We ran r2SCAN meta-GGA on Gd on the Ga site in β-gallium sesquioxide (octahedral Ga site, neutral charge state) and found that its Gd displacement from the ideal lattice site is 0.21 Å.